First-principles data

LDA run on rutile TiO₂ with 1 Ti replaced by Y and 1 by Ta in a supercell of 16 formula units, lowest arrangement found, stress-free, space group Cm, the ideal rutile cell's axes a ≤ b (remark: the same calculation in PBEsol on the r2SCAN+rVV10 structure missed its lab check; the rutile cell can't hold a distortion that may lower it) finished: ε_∞,aa = 7.05, high-frequency dielectric constant along b = 7.05, ε^∞_cc = 8.28
LDA run on rutile-type TiO₂ with 2 In on the Ti sublattice and 2 Cl on the O sublattice per 8-formula-unit cell, lowest arrangement found, stress-free, space group Imma, the ideal rutile cell's axes a ≤ b (remark: the same calculation in PBEsol on the r2SCAN+rVV10 structure missed its lab check) finished: ε_∞,aa = 6.28, high-frequency dielectric constant along b = 6.28, ε^∞_cc = 6.86
PBEsol on r²SCAN+rVV10 geometries run on perovskite-type CaTiO₃ in which yttrium replaces 1 of the calcium atoms and aluminum replaces 1 of the titanium atoms in 8 formula units, one quasi-random cell, stress-free, space group P1, pseudocubic axes a ≤ b ≤ c (remark: this method missed its lab check) finished: ε_∞,aa = 5.90, high-frequency dielectric constant along b = 5.95, ε^∞_cc = 5.84
PBEsol on r²SCAN+rVV10 geometries run on anatase polymorph of TiO₂, (101) film at -0.5% biaxial strain, space group C2/m, the ideal anatase cell's axes (remark: this method missed its lab check) finished: ε_∞,aa = 6.82, high-frequency dielectric constant along b = 6.92, ε^∞_cc = 6.27